Calculated properties

Pu2AsON (P3m1, No. 156)
functional: r2SCAN
closest Pu–N contact distance: 2.27 Å
closest Pu–O contact distance: 2.30 Å
closest Pu–As contact distance: 2.96 Å

BaLa2Sb2 (P4/mbm, No. 127)
functional: r²SCAN+rVV10
antimony 5s band centre (filled states only, Fermi level at zero): -9.09 eV
antimony 5p occupation number per atom: 3.9
antimony 5p band centre (filled states only, Fermi level at zero): -2.35 eV

ZrNiPd2 (P4/mmm, No. 123)
functional: r2SCAN
main component Vzz of the EFG tensor at Zr: 0.19 ×10²¹ V/m²
asymmetry parameter η of the Zr EFG tensor: 0.00
abs(CQ) for Zr: 0.819 MHz
highest Zr NQR frequency: 0.246 MHz
main component Vzz of the EFG tensor at Ni: -3.91 ×10²¹ V/m²
asymmetry parameter η of the Ni EFG tensor: 0.00

Ba3Rh4Zn4 (I-43m)
functional: r2SCAN
barium 5p occupation number per atom: 6.0
barium 5p band centre (filled states only, Fermi level at zero): -13.42 eV
rhodium 4d occupation number per atom: 8.8
rhodium 4d band centre (filled states only, Fermi level at zero): -1.62 eV
zinc 3d occupation number per atom: 10
zinc 3d band centre (filled states only, Fermi level at zero): -6.76 eV

Mg6PdBi2 (P-62m, No. 189)
functional: r2SCAN
ωp: 4.29 eV
RMS Fermi velocity: 6.20 ×10⁵ m/s
interconnect figure of merit ρλ: 18.0 ×10⁻¹⁶ Ω m²
lowest Drude plasma frequency: 3.56 eV
ωp,max: 5.48 eV
figure of merit ρλ along the optimal transport axis: 12.7 ×10⁻¹⁶ Ω m²

AgAuBr4 (C2/c, No. 15)
functional: r²SCAN+rVV10
computed direct gap Eg,dir with spin-orbit coupling included: 0.39 eV

UOTe (P4/nmm)
functional: r2SCAN
bulk/shear modulus ratio: 1.44
longitudinal sound velocity vL: 3.44 km/s
transverse sound velocity: 2.07 km/s
Debye sound velocity vD: 2.29 km/s
Debye temperature TD: 248 K
κ_min: 0.56 W/(m·K)

MnGe2F6 (P21/c, No. 14)
functional: r²SCAN+U
main component Vzz of the EFG tensor at Mn: -1.80 ×10²¹ V/m²
asymmetry parameter η of the Mn EFG tensor: 0.20
abs(CQ) for Mn: 14.4 MHz
highest Mn NQR frequency: 4.28 MHz
main component Vzz of the EFG tensor at Ge: -17.3 ×10²¹ V/m²
asymmetry parameter η of the Ge EFG tensor: 0.09

SrY4Au5 (P4/mmm, No. 123)
functional: r2SCAN
real part of the dielectric function at 633 nm: -4.3
optical dielectric constant (imaginary part, 633 nm): 6.2

Bi4As3Te (Pm, No. 6)
functional: r²SCAN+rVV10
closest Bi–As contact distance: 2.80 Å
closest Bi–Te contact distance: 3.06 Å

Ti4GaAl (P4/mmm)
functional: r2SCAN
Ti-3d N(EF) per eV per Ti atom: 0.71
Ga-4s N(EF) per eV per Ga atom: 0.009
Ga-4p N(EF) per eV per Ga atom: 0.21
Al-3p N(EF) per eV per Al atom: 0.17

Ce6PuO12 (R-3, No. 148)
functional: r²SCAN+U
mean atomic volume: 15.6 Å³/atom

Mg3Zn2Ga (Cmmm, No. 65)
functional: r2SCAN
mean atomic volume: 17.8 Å³/atom

ordered RuGa0.5Al0.5 (Fm-3m, No. 225)
functional: r2SCAN
mean atoms-in-molecules (AIM) basin volume for Ru: 18.8 Å³
mean atoms-in-molecules (AIM) basin volume for Ga: 10.8 Å³
mean atoms-in-molecules (AIM) basin volume for Al: 5.0 Å³

Pd5AuAs (P4/mmm, No. 123)
functional: r2SCAN
mean atomic volume: 16.0 Å³/atom

La2RuIr3 (P63/mmc, No. 194)
functional: r2SCAN
Fermi-level density of states: 0.53 per eV per atom